Q: What does HSE06 hybrid DFT give for a Hf atom (bonded to 7 O at 2.04 to 2.28 Å; 6.4 Å into the orthorhombic HfO2 from the interface) in a stack of orthorhombic HfO2(100) on amorphous Al2O3 (remark: one small model of the interface)?
A: The IAO partial charge on Hf in the ground state is 1.56 e.

Q: What does r2SCAN-D4/SMD//B3LYP-D4 with 12 explicit outer waters give for the aqueous equilibrium [CeF5(H2O)]²⁻ ⇌ [CeF5(OH)]³⁻ + H⁺ (remark: the same calculation in ωB97M-V/SMD missed its lab check; the method's mean absolute error on like measurements is 2.6 log units; Ce's f orbital was held fixed, which can move it by several kJ/mol)?
A: The pKa value at 25 °C is 7.8.

Q: What does rev-vdW-DF2 give for CH₂* on Ru(0001) at an EtCp precoverage of 1.9 nm⁻² (in-plane cell area 1.59 nm²) (remark: this method missed its lab check on clean surfaces; the clean surface's cell may differ in width)?
A: The shift in adsorption energy vs. the clean surface (positive if weaker) is 0.10 eV.

Task: estimate the scalar-relativistic ωB97M-V result for an isolated Be⁰–N⁰ atom pair (zero of energy at infinitely separated atoms, lowest electronic state obtained) (remark: not checked against measurements).
Answer: interaction potential at an internuclear distance of 0.25 Å 470.7 eV, interaction potential at an internuclear distance of 0.3 Å 312.1 eV, interaction potential at an internuclear distance of 0.35 Å 215.3 eV, interaction potential at an internuclear distance of 0.4 Å 154.1 eV, interaction potential at an internuclear distance of 0.45 Å 114.2 eV and interaction potential at an internuclear distance of 0.5 Å 87.25 eV

Q: What does r2SCAN+rVV10 give for a surface Rh atom (bonded to 9 Rh, and to Cl and Mo of the adsorbate; 0.1 Å above the adsorbate-free surface's top heavy atom) beside intact adsorbed MoO2Cl2 on bare Rh(111) (coverage 1.01 per nm²) (remark: at best metastable, as a reacted form is lower)?
A: The smallest bond length d(Rh–Rh) is 2.67 angstrom, the max. Rh-Rh bond distance is 2.77 angstrom, the length of the Rh-Cl bond to the adsorbed species is 2.37 angstrom and the length of the Rh-Mo bond to the adsorbed species is 2.63 angstrom.

Q: What does ωB97M-V//ωB97X-D3(BJ) give for the gas-phase reaction Al(CH3)3 + Si(OH)(OSiH3)3 → Al(CH3)2(OH) + Si(CH3)(OSiH3)3 (second reactant: a molecular model of a lone silanol; surface modeled: silica)?
A: The quantum tunnelling correction factor at 100 °C from the Eckart model for the highest transition state is 1, the quantum tunnelling correction factor at 200 °C from the Eckart model for the highest transition state is 1, the quantum tunnelling correction factor at 300 °C from the Eckart model for the highest transition state is 1 and the quantum tunnelling correction factor at 400 °C from the Eckart model for the highest transition state is 1.

Q: What does RPBE//rev-vdW-DF2 give for the elementary step CHCHCHCHCHO* + * → CHCHCHCHCO* + H* on Co(0001)?
A: The energy barrier for the surface reaction from the adsorbed initial state is 0.35 eV.

Q: What does r2SCAN meta-GGA give for the BCC Ta asymmetric tilt GB (Σ3, GB planes (554̄)/(1̄1̄8), tilt axis [11̄0]) (remark: not checked against measurements)?
A: The reversible work of separation into plain, relaxed crystal faces is 5.09 J/m2 and the ideal brittle fracture energy of the perfect lattice on the GB planes is 5.79 J/m2.

Task: estimate the LAK on r2SCAN geometries result for an O atom (bonded to 1 In and 3 Zn at 1.99 to 2.22 Å) in a-In–Ga–Zn–O with cation ratio In:Ga:Zn = 2:1:1 (quenched sample no. 6, free of defects) (remark: such values missed their lab check; a learned potential made the glass).
Answer: ¹⁷O quadrupole coupling constant (C_Q) -1.63 MHz

Q: What does r2SCAN meta-GGA give for In_Si in fluorite-type nickel disilicide (remark: not checked against measurements)?
A: The Ω_rel is 8.8 Å^3, the dE_f/dε for biaxial strain in the (001) plane, tension positive is -54 meV/% and the ∂E_form/∂ε for [100] uniaxial loading with free lateral relaxation, tensile strain positive is -16 meV/%.

Task: estimate the r2SCAN meta-GGA result for P-doped 3C-SiC (F-43m) with 3.12% of the C sites substituted (1.5×10²¹ cm⁻³) (periodically repeated neutral dopants, lattice constants fixed at the undoped r2SCAN values, no SOC) (remark: the same calculation in HSE06 missed its lab check).
Answer: calculated change in the gap between the host-like VBM and CBM on doping -0.100 eV

Task: estimate the PBEsol ΔSCF on r2SCAN+rVV10 geometries result for an O atom (in HHfI2O; bonded to H and Hf; accepting an H bond from O) of the adsorbed product of the step O-HfI3* + H2O → O-HfI2(OH)* + HI (earlier: HfI4 binds at O-H and loses I as HI) on α-cristobalite SiO2(101) with 4.9 single silanols per nm² (coverage 0.61 per nm²) (remark: its lab check passed, but had no case like this; the product may have lower forms).
Answer: O 1s core ionization energy (relative to the vacuum level of the surface with no adsorbate, calibrated using one experimental peak) 537.87 eV and O 1s binding energy shift relative to the substrate peak -0.07 eV

Q: What does BEEF-vdW on rev-vdW-DF2 geometries give for an ordered monolayer of the sulfonic acid C18H38O3S (R-SO3H → RSO3* + ½ H2, R = octadecyl) on bare Cu(111) (4.55 molecules per nm², 1 per cell) (remark: this kind of calculation missed its lab check; such changes were mostly too negative)?
A: The work function shift ΔΦ on coating is -1.27 eV.

Q: What does optB88-vdW//rev-vdW-DF2 give for the reaction AlH(CH₃)₂* + RuCl₄* → AlH(CH₃)₂Cl* + RuCl₃* on the Al-terminated RuAl(100) surface (remark: the same calculation in rev-vdW-DF2 missed its lab check)?
A: The activation barrier with respect to the separately adsorbed reactants is 0.46 eV.

Task: estimate the HSE06 hybrid DFT result for the (Hᵢ–V_Al) defect complex in AlN (aluminum nitride) (lowest-energy structure taken separately for each charge) (remark: the spin is unsure; not checked against measurements).
Answer: relaxation volume ΔV_rel of the 0 charge state 3.8 Å^3, rate of change of formation energy with (001) in-plane biaxial tensile strain at charge 0 -78 meV/%, lowest slope of formation energy vs. tensile strain among defect orientations, uniaxial stress along [100], charge 0 -33 meV/% and strain derivative of the defect formation energy for uniaxial stress along [100] (tensile strain positive), charge state 0, maximum over defect orientations -17 meV/%

Task: estimate the HSE06 (partly with r2SCAN force constants) + T-matrix and Boltzmann transport result for Na on Si's site in 3C-SiC (F-43m) (neutral, 3 unpaired electrons, 1e20 defects/cm³) (remark: the same calculation in r2SCAN missed its lab check; leaves out scattering by the defect's spin or reorientation; the change in the bonds probably reaches beyond the atoms calculated; from a small supercell, whose images affect the defect strongly).
Answer: average defect scattering rate of 2 THz phonons from the force-constant difference alone 0.59 ns⁻¹, average defect scattering rate of 3 THz phonons from the force-constant difference alone 4.3 ns⁻¹, average defect scattering rate of 4 THz phonons from the force-constant difference alone 44 ns⁻¹, average defect scattering rate of 6 THz phonons from the force-constant difference alone 100 ns⁻¹, average defect scattering rate of 8 THz phonons from the force-constant difference alone 120 ns⁻¹ and average defect scattering rate of 12 THz phonons from the force-constant difference alone 120 ns⁻¹

Task: estimate the r2SCAN meta-GGA result for a Ga atom (with a share of the trapped electrons; neighbours O at 1.85, 1.93 and 1.99 Å; nearest metal Ga at 2.47 Å; 1.46 Å from the defect) at an O vacancy holding one H (charge -1; as H on metal; the missing O was bonded to 4 Ga; nearest metals Ga at 1.2 Å, Ga at 1.5 Å, Ga at 3.2 Å, Ga at 3.4 Å and Ga at 3.4 Å) in amorphous Ga2O3 (remark: a learned potential made the glass; metals trap two of the electrons, and in HSE06 such forms are almost never as stable as charge +1).
Answer: ns(defect) − ns(no defect) within the same atom's sphere 0.08

Q: What does RPBE//rev-vdW-DF2 give for loss of the I ligand from Al(CH₃CH(CH₃)O)I* to form Al(CH₃CH(CH₃)O)* and I* on Al-terminated gamma-TiAl(110)?
A: The energy barrier for the surface reaction from the adsorbed initial state is 0.71 eV.

Q: What does PBE0-D3(BJ)//ωB97X-D3(BJ) give for the HfCl₃ + F⁺ + 2e⁻ channel in the electron ionization of gas-phase HfFCl₃ (remark: not checked against measurements)?
A: The thermodynamic threshold energy at 0 K is 24.14 eV.

Task: estimate the r2SCAN meta-GGA result for interstitial N paired with interstitial O in cubic Mo (molybdenum) (Im3̄m, #229) (supercell size: 108 sites).
Answer: d(N–O) in the lowest-energy structure found 2.52 angstrom

Q: What does r2SCAN+rVV10 give for Pd_3 on fully CH₃-terminated Si(111) (one CH₃ on each top Si atom) (most stable 3D or vertical isomer)?
A: The shortest Pd-Pd bond length in the cluster is 2.60 angstrom, the d_min(H_surf) is 1.91 angstrom, the total Bader charge of the cluster is -0.11 e, the ms of the cluster (Hirshfeld, net) is 0.0 μ_B and the cluster/support interaction energy with the isolated cluster kept at its adsorbed geometry (positive for attraction) is 1.94 eV.

Q: What does ωB97M-V//ωB97X-D3(BJ) give for the dissociation of Ni(N₂)⁺ into Ni⁺ and N₂ in the gas phase (remark: not checked against measurements; unsure, as CCSD(T) disagrees)?
A: The D(0 K) is 1.11 eV.

Task: estimate the HSE06 on r2SCAN geometries result for an In atom (bonded to 5 O and 1 H; to 6 O without the defect; 2.30 Å from the defect) at an O vacancy holding one H (charge -1; as H on metal; the missing O was bonded to 1 In, 2 Ga and 1 Zn; nearest metals Ga at 1.9 Å, Ga at 2.2 Å, In at 2.3 Å, Ga at 2.9 Å and Zn at 3.0 Å) in amorphous InGaZnO₄ with a low mass density of 4.75 g cm⁻³ (remark: such values missed their lab check, which had only other elements; a learned potential made the glass; metals trap two of the electrons, and in HSE06 such forms are almost never as stable as charge +1).
Answer: ¹¹⁵In nuclear quadrupole coupling constant (C_Q) -230 MHz

Q: What does BEEF-vdW on rev-vdW-DF2 geometries give for an ordered monolayer of the sulfonic acid C18H38O3S (R-SO3H → RSO3* + H*, R = octadecyl, H* on a surface anion) on bare (0001)-oriented α-Al₂O₃ substrate (Γ = 5.11 molecules nm⁻², 1/cell) (remark: not checked against measurements)?
A: The monolayer formation energy per molecule from the uncoated substrate and the vapor (negative values favorable) is -2.99 eV.